Calculated properties

r2SCAN+rVV10 predicts that monoclinic (P21/c) HfO2 with La on 6.25% of the cation sites and compensating vacancies on 1.56% of the O sites, with the dopants filling adjacent cation planes in turn, normal to the polar phase's c axis (stress-free, Hf30La2O63 cell) has a mean static permittivity (at fixed strain) of 17.8, a lowest principal static permittivity (at fixed strain) of 14.9, a middle principal static permittivity (at fixed strain) of 18.6 and a highest principal static permittivity (at fixed strain) of 20.0.

rev-vdW-DF2 gives an ordered monolayer of the aminosilane C11H19NSi (O-H* + R-SiMe2(NMe2) → O-SiMe2R* + HNMe2, R = benzyl) on α-quartz SiO2(0001) with 9.7 geminal silanols per nm² (3.25 molecules per nm², 2 per cell) (remark: this kind of calculation missed its lab check) a monolayer thickness (from the uncoated surface's top atom to the molecules', not counting H) of 6.6 Å.

LAK on r2SCAN geometries gives a Ga atom (bonded to 4 O; 3.05 Å from the defect) at an O vacancy with one H 3.6 Å away (charge -1; as H on metal; the missing O was bonded to 1 Ga and 3 Zn; the metals nearest to the vacant site are Zn at 1.2 Å, Ga at 1.6 Å, Zn at 2.4 Å, Ga at 3.0 Å and Ga at 3.5 Å) in amorphous 1:3:2 indium-gallium-zinc oxide (remark: such values missed their lab check; a learned potential made the glass; metals trap two of the electrons, and in HSE06 such forms are almost never as stable as charge +1) a quadrupole coupling C_Q of ⁷¹Ga of -18.3 MHz.

LAK on r2SCAN geometries gives an O atom (bonded to 3 In and 1 Ga; 2.27 Å from the defect) at interstitial H (charge -1; as a hydroxyl; nearest metals In at 2.4 Å, Ga at 2.6 Å, In at 2.6 Å, In at 2.7 Å and In at 2.8 Å) in amorphous ternary oxide containing indium and gallium in a mole ratio of 3 to 1 (remark: such values missed their lab check; a learned potential made the glass; it may ionize in a larger cell; metals trap two of the electrons, and in HSE06 such forms are almost never as stable as charge +1) a quadrupole coupling C_Q of ¹⁷O of -3.00 MHz.

r2SCAN on r2SCAN+rVV10 geometries gives reacted Cl2 (split into 2 × Cl (on Al)) on pristine Al(111) (coverage = 0.91/nm2) (remark: other products may be lower) a work function with the adsorbate of 5.00 eV.

rev-vdW-DF2 predicts that the surface reaction Al(CH3)Cl2* → AlCl2* + CH3* on θ-phase CuAl2(101) (Al/Cu termination) has a Al-C distance in the transition state (breaking bond) of 2.04 Å, a magnitude of the transition state's imaginary frequency (rigid slab) of 76 cm-1, a net Bader charge on the adsorbate in the transition state of -0.24 e and a zero-point correction to the forward barrier of -0.02 eV.

DFT-HSE06 predicts that Cl on C's site next to Sc on Si's site in 4H-SiC (P63mc) (4H polytype, charge +1, spin 1/2, on the quasi-cubic site of C and the quasi-cubic site of Si, about Cs symmetry, nucleus: Cl with 3 Si at 2.24 to 2.53 Å and 1 Sc at 2.49 Å, part of the defect, 2.53 Å from the atom with the most spin) (remark: the isotropic part lacks core polarization; in a test radical the isotropic part was over 25% off the all-electron value) has an isotropic ³⁵Cl hyperfine coupling a of 81.3 MHz and an axial ³⁵Cl hyperfine coupling b (A∥ = a + 2b) of 1.53 MHz.

HISS gives a Ge dangling bond (backed by three O) with added OH near the interface of nitrided GeO2 on Ge(001) (a-GeO2 side of interface 1, d = 5.1 Å) (remark: one site in one model; shallow levels aren't counted; a lower structure may be missing) a stable charge across the gap of Ge of 0.00 e.

PBE0-D3(BJ)//ωB97X-D3(BJ) predicts that the gas-phase ligand exchange Hf(N(CH3)2)4 + AlH(CH3)2 → HfH(N(CH3)2)3 + Al(N(CH3)2)(CH3)2 (remark: not checked against measurements) has a reaction enthalpy at 298 K of -0.2 kJ/mol.

DFT-HSE06 gives Se on O's site in bixbyite In2O3 (Ia-3) (charge +1, spin 1/2, about C1 symmetry, nucleus: O with 4 In at 2.17 to 2.26 Å, 3.31 Å from the atom with the most spin) (remark: this charge is never the stable one) an isotropic ¹⁷O hyperfine coupling a of -16.1 MHz, an axial ¹⁷O hyperfine coupling b (A∥ = a + 2b) of -6.01 MHz, a quadrupole coupling eQVzz/h of ¹⁷O of 2.28 MHz, a field-gradient asymmetry η of 0.30, a net spin on the atom (in its Voronoi cell) of 0.037 electrons and a net s spin on the atom (in its PAW sphere) of 0.002 electrons.

DFT-HSE06 predicts that a B–B defect pair (B_Al–B_Al) in wurtzite AlN (charge +1, spin 1/2, about C1 symmetry, nucleus: Al with 4 N at 1.85 to 1.96 Å, 1.96 Å from the atom with the most spin) has a quadrupole coupling eQVzz/h of ²⁷Al of 6.88 MHz, a field-gradient asymmetry η of 0.48, a net spin on the atom (in its Voronoi cell) of 0.002 electrons, a net s spin on the atom (in its PAW sphere) of -0.003 electrons, a net p spin on the atom (in its PAW sphere) of -0.005 electrons and a net d spin on the atom (in its PAW sphere) of 0.003 electrons.

HSE06+rVV10 on r2SCAN+rVV10 geometries gives single Cd atom on freestanding pristine monolayer HfS2 in the 1T phase (remark: the same calculation in r2SCAN+rVV10 missed its lab check; may not be converged) an energy relative to the free atom (at the transition state for passing through) of 4.80 eV.

PBEsol (partly with r2SCAN force constants) + T-matrix gives C on O's site in α-Ga2O3 (R-3c) (charge +4, C relaxed off the site, like an interstitial beside a vacancy) (remark: not checked against measurements; the defect's scattering is probably a little low; a charged defect's resonance can depend on the cell's size) a lowest resonant phonon-scattering frequency (sharp or broad, from the scattering phase shifts) of 2.0 THz.

ωB97X-D3(BJ) gives the transition state of the gas-phase ligand exchange SiH(N(CH3)2)3 + AlCl3 → SiCl(N(CH3)2)3 + AlHCl2 (on the singlet potential energy surface) a magnitude of the imaginary frequency of 136 cm-1, a Si-Al distance (additional bond between the two reactants) of 3.00 Å, a Si-Al Mayer bond order (additional bond between the two reactants) of 0.12 and a total Hirshfeld charge on the first reactant's atoms of 0.20 e.

PBEsol on r2SCAN+rVV10 geometries gives an unsupported (001) nanosheet comprising 6 cationic layers of antipolar Pbca-Hf0.5Zr0.5O2 (indexed on a 10.0 × 5.2 × 5.1 Å cell, Hf and Zr in alternate planes, bare, doped with 1 Ti for Hf per 53 Å² cell, dopants in the second cation layer) (remark: not checked against measurements; includes a lasting rearrangement of the host) a solution energy (taking up rutile TiO2 and giving off monoclinic HfO2) of 0.209 eV per Ti and a change on doping in the vacuum-level step (face near the dopants minus far face) of 0.71 eV.

PBEsol on r2SCAN geometries gives vacancy-mediated migration of Os in TiSi (Pnma) (on the Ti site, paired with a V_Ti, axes b < c < a) (remark: the same calculation in r2SCAN missed its lab check) an activation energy of diffusion at a fixed vacancy concentration of 2.80 eV.

binary-encounter-Bethe (BEB) theory on G0W0 levels//ωB97X-D3(BJ) gives gaseous As(OMe) (name: methoxoarsenic) (remark: this method missed its lab check) a peak total electron-impact ionization cross section of 8.79 Å².

DFT-r2SCAN predicts that an O atom (bonded to 1 In and 2 Ga; 2.68 Å from the defect) at interstitial H (charge -1; as H on metal; nearest metals Ga at 1.6 Å, Ga at 2.2 Å, Ga at 2.6 Å, In at 2.8 Å and Ga at 3.1 Å) in amorphous In-Ga oxide (In:Ga = 1:2) (remark: not checked against measurements; a learned potential made the glass; usually not the lowest form at this charge; without the cell's charged background, about 0.2 eV higher per unit of positive charge; with the core hole its sign may differ) has an initial-state O 1s binding-energy shift (relative to its element's mean in the defect-free film) of -0.16 eV and an initial-state O 1s binding-energy shift (relative to the same atom without the defect) of 0.09 eV.

optB88-vdW on rev-vdW-DF2 geometries gives an ordered monolayer of the alkyne C14H26 (R-C≡CH → RCC* + ½ H2, R = dodecyl) on clean (110) facet of NiAl (molecules packed at 4.33 per nm², 1 to a cell) (remark: not checked against measurements; noisy by about 0.05 eV) a work function of the uncoated surface of 4.92 eV.

HSE06 on r2SCAN geometries predicts that ZnO (P63mc) with Pb on 6.25% of the Zn sites (2.6×10²¹ cm⁻³) (periodic array of neutral dopants, at the undoped r2SCAN lattice, no spin-orbit coupling) (remark: not checked against measurements) has a calculated band gap of the undoped host of 2.514 eV and a calculated gap between the doped cell's filled and empty bands (at the sampled k-points) of 2.196 eV.

r2SCAN+rVV10//rev-vdW-DF2 predicts that the reaction O2* → 2 O* on Ru(10-15) precovered with 1.2 dmpd per nm² (1.69 nm² cell, dmpd: 2,4-dimethylpentadienyl) (remark: the same calculation in rev-vdW-DF2 missed its lab check on clean surfaces' barriers; any barrier to entering the layer is left out) has an energy of the transition state relative to the gas-phase reactant of -2.76 eV.

ωB97M-V/SMD//B3LYP-D4 gives the aqueous cleavage of the Ge-Ge bond of GeH(OH)2-GeH3 (a cluster model of germanium) by acid hydrolysis with H3O⁺ (3 further explicit waters, etchant at 1 mol/L, direct path with no adduct) (remark: this method missed its lab check; probably too high, as the hydronium must stay beside the bond) an electronic energy of the reactant complex relative to the separated reactants of -46.7 kJ/mol, an electronic energy of the first transition state relative to the separated reactants (Ge-O forms, Ge-Ge breaks and H transfer) of 125.2 kJ/mol, an electronic energy of the intermediate relative to the separated reactants (with the bond broken and a new group on the center) of 118.7 kJ/mol, an electronic energy of the second transition state relative to the separated reactants (2 H transfers) of 123.5 kJ/mol and an electronic energy of the product complex relative to the separated reactants of -37.4 kJ/mol.

TASK on r2SCAN geometries predicts that zinc-doped SiGe (F-43m) with a dopant concentration of 3.7×10²⁰ atoms/cm³ (1.56% of the germanium replaced) (ordered alloy, periodically repeated neutral dopants, lattice constants fixed at the undoped r2SCAN values, no SOC) (remark: not checked against measurements) has a Fermi level below the valence band edge of 0.266 eV and a Fermi level below the conduction band edge of 1.226 eV.

HSE06-D3(BJ)//r2SCAN+rVV10 with a CCSD(T) cluster correction gives the etch step (*N)SiCl3 + Cl2(g) → *NCl + SiCl4(g) (Cl2 breaking the last Si-N back bond; once the site has reacted with 2 HCl) on (0001) surface of β-Si3N4 terminated by Cl (6.0 nm⁻²) and NH (6.0 nm⁻²) (1.50 nm² slab model) (remark: r2SCAN+rVV10 missed its lab check on barriers; a lower path may exist; includes the strain of a crowded layer) an activation barrier (from the adsorbed state) of 2.63 eV, a transition-state energy (relative to the separated reactants) of 2.41 eV, a reverse barrier (from the adsorbed products) of 3.46 eV and an overall barrier (largest rise from any state to a later one, desorption included) of 2.63 eV.

HSE06+D3(BJ) predicts that an extra hydrogen atom in an interstitial position near the boundary between SiO2 (amorphous) and MoS2 (monolayer) (7.7 Å into the amorphous SiO2 from interface 2, bonded to 1 O at charge +1, bonded to 1 Si at charge -1, Fermi level at the VBM of monolayer MoS2, against H2 molecules) (remark: one site in one model; not checked against measurements) has a formation energy (charge +1) of -0.51 eV, a formation energy (charge 0) of 2.19 eV and a formation energy (charge -1) of 3.57 eV.

DFT-HSE06 gives an O vacancy with added N near the interface of amorphous HfO2 on amorphous In2O3 (1.0 Å into the amorphous HfO2 from interface 1) (remark: one site in one model; the defect moves or rebonds away from this site) a net spin moment (charge state +5) of 0.00 μB, a length of the N atom's shortest bond, to O (charge state +5) of 1.228 Å and an intrinsic atomic orbital (IAO) charge of the N atom (charge state +5) of 0.36 e.

HSE06 on r2SCAN geometries gives an O atom (bonded to 1 In and 3 Zn; 2.91 Å from the defect) at interstitial H (charge +1; as a hydroxyl; nearest metals Zn at 2.4 Å, Zn at 2.5 Å, Zn at 2.5 Å, Zn at 2.6 Å and In at 2.7 Å) in amorphous ternary oxide containing indium and zinc in a mole ratio of 1 to 5 (remark: such values missed their lab check; a learned potential made the glass) a quadrupole coupling C_Q of ¹⁷O of -1.94 MHz.

B3LYP-D4/C-PCM gives the second transition state in the aqueous cleavage of the B-N bond of B(NH2)2-NHB(NH2)2 (a cluster model of boron nitride) by acid hydrolysis with H3O⁺ (3 further explicit waters, etchant at 1 mol/L, associative path; at this point: H transfer) a B-N distance (bond to the leaving group) of 1.492 Å and a magnitude of the imaginary frequency of 327 cm-1.

optB88-vdW on rev-vdW-DF2 geometries gives an ordered monolayer of the carboxylic acid C11H5F17O2 (R-COOH → RCOO* + H*, R = 1H,1H,2H,2H-perfluorodecyl, H* on a surface anion) on bare rutile GeO2(110) (2.8 molecules per nm², 1 per cell) (remark: this kind of calculation missed its lab check; sensitive to the slab's thickness; such changes were mostly too negative) a change in work function on coating (the step in the vacuum level, with no band bending) of -1.18 eV.

DFT-PBEsol gives wurtzite-type ZnO containing Sc at 8.33% of cation sites and charge-balancing cation vacancies at 4.17% of cation sites (fully relaxed, single Zn42Sc4O48 SQS) (remark: not checked against measurements) a static permittivity perpendicular to c (at fixed strain) of 9.42 and a static permittivity along c (at fixed strain) of 19.03.

DFT-HSE06 gives interstitial H in 2H-WS2 (P63/mmc) (net spin 1 μB at charge 0 and 0 μB at charge -1) (remark: such energies were too low in their lab check) a vertical emission energy if radiative (electron capture at charge 0) of 0.22 eV, a vertical photoionization energy (electron release from charge -1) of 0.47 eV, a vertical emission energy if radiative (hole capture at charge -1) of 1.05 eV and a vertical photoionization energy (hole release from charge 0) of 1.29 eV.

rev-vdW-DF2 gives the reaction MoCp(CO)2(NO)* + H* → Mo(CO)2(NO)* + CpH* on Mo(111) (remark: this method puts whole depositions too far uphill; an adsorbate's ring lies on the surface, and has nearly left its metal) a reaction energy (each species adsorbed separately) of 0.46 eV.